Simulation summary

| Compound | Symmetry | Case | Method | Small-strain shear modulus [GPa] |
|---|---|---|---|---|
| GaSb (gallium antimonide) | #216 | in shear on (110) along [1-10], other stresses relaxed | DFT-r2SCAN | 24.4 |